Computed values

Al2Pt8Mn (space group C2/m, No. 12) was studied in r²SCAN, where its electronic density of states at the Fermi level N(E_F) equals 0.64 per eV per atom.